r²SCAN predicts that an In atom (with a share of the trapped electrons; neighbours O at 2.15, 2.15, 2.19 and 2.59 Å; nearest metal In at 2.78 Å; 3.63 Å from the defect) at interstitial H (charge -1; as a hydroxyl; nearest metals Zn at 2.4 Å, In at 2.5 Å, Zn at 2.8 Å, Zn at 2.8 Å and Zn at 2.9 Å) in amorphous In-Zn oxide (In:Zn = 2:1) (remark: a learned potential made the glass; it may ionize in a larger cell; metals trap two of the electrons, and in HSE06 such forms are almost never as stable as charge +1; includes a lasting rearrangement of the glass) has a sphere-projected s population difference for the same atom (defective minus defect-free) of 0.18.
r²SCAN gives a Ga atom (with a share of the trapped electrons; neighbours O at 1.91, 1.92 and 1.94 Å; nearest metal Ga at 2.67 Å; 1.65 Å from the defect) at an O vacancy (charge 0; the missing O was bonded to 2 Ga and 1 Zn; nearest metals Ga at 1.4 Å, Ga at 1.7 Å, Zn at 2.1 Å, Ga at 3.5 Å and Ga at 3.8 Å) in amorphous Ga-Zn oxide (Ga:Zn = 2:1) (remark: a learned potential made the glass) a sphere-projected s population difference for the same atom (defective minus defect-free) of 0.10.
r²SCAN predicts that a Ga atom (with a share of the trapped electrons; neighbours O at 1.85, 1.86 and 1.95 Å; nearest metal Zn at 2.45 Å; 1.65 Å from the defect) at an O vacancy (charge 0; the missing O was bonded to 1 Ga and 2 Zn; nearest metals Zn at 1.6 Å, Zn at 1.6 Å, Ga at 1.6 Å, Zn at 3.2 Å and Zn at 3.4 Å) in gallium zinc oxide (amorphous, 1 Ga per 5 Zn) (remark: a learned potential made the glass) has a sphere-projected s population difference for the same atom (defective minus defect-free) of 0.08.
r²SCAN predicts that an In atom (with a share of the trapped electrons; neighbours O at 2.03, 2.10 and 2.21 Å; nearest metal In at 2.71 Å; 3.85 Å from the defect) at interstitial H (charge -1; as a hydroxyl; nearest metals Zn at 2.4 Å, Zn at 2.7 Å, In at 2.7 Å, In at 2.9 Å and In at 2.9 Å) in amorphous In-Ga-Zn oxide (In:Ga:Zn = 3:1:1) (remark: a learned potential made the glass; metals trap two of the electrons, and in HSE06 such forms are almost never as stable as charge +1; includes a lasting rearrangement of the glass) has a sphere-projected s population difference for the same atom (defective minus defect-free) of 0.15.
r²SCAN gives an In atom (with a share of the trapped electrons; neighbours O at 2.14, 2.23, 2.23 and 2.54 Å; nearest metal Ga at 2.80 Å; 1.75 Å from the defect) at an O vacancy with one H 2.1 Å away (charge -1; as H on metal; the missing O was bonded to 2 In and 1 Ga; the metals nearest to the vacant site are Ga at 1.5 Å, In at 1.7 Å, In at 2.3 Å, Ga at 3.8 Å and In at 3.9 Å) in amorphous mixed oxide of indium, gallium and zinc in the atomic proportions 2:1:1 (remark: a learned potential made the glass; metals trap two of the electrons, and in HSE06 such forms are almost never as stable as charge +1) a sphere-projected s population difference for the same atom (defective minus defect-free) of 0.15.
r²SCAN predicts that an In atom (with a share of the trapped electrons; neighbours O at 2.18, 2.25, 2.25, 2.37 and 2.42 Å; nearest metal Ga at 2.65 Å; 5.7 Å from the defect) at interstitial H (charge -1; as a hydroxyl; nearest metals Ga at 2.3 Å, Ga at 2.4 Å, In at 2.7 Å, In at 2.8 Å and In at 3.0 Å) in amorphous mixed oxide of indium, gallium and zinc in the atomic proportions 2:3:1 (remark: a learned potential made the glass; metals trap two of the electrons, and in HSE06 such forms are almost never as stable as charge +1; includes a lasting rearrangement of the glass) has a sphere-projected s population difference for the same atom (defective minus defect-free) of 0.10.
r²SCAN gives a Ga atom (with a share of the trapped electrons; neighbours O at 1.89, 1.92 and 1.96 Å; nearest metal Zn at 2.56 Å; 1.62 Å from the defect) at an O vacancy (charge 0; the missing O was bonded to 1 Ga and 2 Zn; nearest metals Zn at 1.3 Å, Ga at 1.6 Å, Ga at 2.8 Å, Zn at 2.9 Å and Zn at 3.4 Å) in amorphous mixed oxide of indium, gallium and zinc in the atomic proportions 1:3:6 (remark: a learned potential made the glass) a sphere-projected s population difference for the same atom (defective minus defect-free) of 0.11.
r²SCAN gives a Zn atom (with a share of the trapped electrons; neighbours O at 1.96, 2.02 and 2.10 Å; nearest metal Zn at 2.48 Å; 1.66 Å from the defect) at an O vacancy with one H 2.6 Å away (charge -1; as H on metal; the missing O was bonded to 1 Ga and 3 Zn; the metals nearest to the vacant site are Ga at 1.5 Å, Zn at 1.7 Å, Zn at 1.8 Å, Zn at 3.0 Å and Ga at 3.3 Å) in amorphous mixed oxide of indium, gallium and zinc in the atomic proportions 1:3:2 (remark: a learned potential made the glass; metals trap two of the electrons, and in HSE06 such forms are almost never as stable as charge +1) a sphere-projected s population difference for the same atom (defective minus defect-free) of 0.06.
r²SCAN predicts that an In atom (with a share of the trapped electrons; neighbours O at 2.08, 2.10 and 2.12 Å; nearest metal Zn at 2.56 Å; 5.11 Å from the defect) at interstitial H (charge -1; as a hydroxyl; nearest metals Zn at 2.6 Å, Zn at 2.7 Å, In at 2.7 Å, Ga at 3.0 Å and Zn at 3.2 Å) in amorphous mixed oxide of indium, gallium and zinc in the atomic proportions 2:1:2 (remark: a learned potential made the glass; it may ionize in a larger cell; metals trap two of the electrons, and in HSE06 such forms are almost never as stable as charge +1; includes a lasting rearrangement of the glass) has a sphere-projected s population difference for the same atom (defective minus defect-free) of 0.15.
r²SCAN predicts that an In atom (with a share of the trapped electrons; neighbours O at 2.16, 2.16, 2.19 and 2.33 Å; nearest metal In at 2.93 Å; 1.87 Å from the defect) at an O vacancy (charge 0; the missing O was bonded to 3 In; nearest metals In at 1.5 Å, In at 1.9 Å, In at 2.7 Å, In at 2.8 Å and Zn at 2.9 Å) in amorphous In-Zn oxide (In:Zn = 5:1) (remark: a learned potential made the glass) has a sphere-projected s population difference for the same atom (defective minus defect-free) of 0.09.
r²SCAN predicts that a Ga atom (with a share of the trapped electrons; neighbours O at 1.89, 2.05 and 2.08 Å; H at 2.08 Å; nearest metal Ga at 2.77 Å; 1.44 Å from the defect) at an O vacancy holding one H (charge -1; as H on metal; the missing O was bonded to 4 Ga; nearest metals Ga at 1.4 Å, Ga at 1.8 Å, Ga at 2.3 Å, Ga at 2.5 Å and Ga at 3.3 Å) in indium gallium oxide (amorphous, 1 In per 5 Ga) (remark: a learned potential made the glass; it may ionize in a larger cell; metals trap two of the electrons, and in HSE06 such forms are almost never as stable as charge +1) has a sphere-projected s population difference for the same atom (defective minus defect-free) of 0.16.
r²SCAN gives a Ga atom (with a share of the trapped electrons; neighbours O at 1.87, 1.96 and 1.98 Å; nearest metal Ga at 2.68 Å; 1.61 Å from the defect) at an O vacancy (charge 0; the missing O was bonded to 3 Ga; nearest metals Ga at 1.6 Å, Ga at 1.8 Å, Ga at 2.1 Å, Ga at 3.1 Å and Ga at 3.3 Å) in Ga₂O₃ in the amorphous state (remark: a learned potential made the glass) a sphere-projected s population difference for the same atom (defective minus defect-free) of 0.14.